## KRbCdSnCl6 (space group R3)
HSE06 results
calculated band gap E_g: 3.09 eV

## AgIr7 (space group P4/mmm), -0.5% biaxial strain in the (110) plane
HSE12s+SOC results
calculated band gap E_g: 0.00 eV

## Ga5NAs4 (space group I-4m2)
HSE06 results
calculated band gap E_g: 0.69 eV

## Ga4NPSbAs (space group I-4)
MN15-L results
calculated band gap E_g: 1.23 eV

## Cs2HfF6 (space group P-3m1)
vdW-DF-C09 results
calculated band gap E_g: 7.47 eV

## Sc2PdSi2 (space group P4/mbm)
PBEsol results
calculated band gap E_g: 0.00 eV

## BaSrLuAsO6 (space group F-43m)
r²SCAN results
calculated band gap E_g: 4.13 eV

## CsAuZnTe2 (space group Cmme)
MS2 results
calculated band gap E_g: 1.48 eV

## hexagonal Na3P (space group P6_3/mmc)
TPSSh results
calculated band gap E_g: 1.02 eV

## In6NP2As3 (space group P3m1), +2% biaxial strain in the (0001) plane
HSE06 results
calculated band gap E_g: 0.00 eV

## cubic ZnS
B1WC results
calculated band gap E_g: 3.18 eV
expt.: band gap 3.8 eV (zincblende, direct)

## CaCoAlSi2 (space group I-4m2)
HSE06 results
calculated band gap E_g: 0.00 eV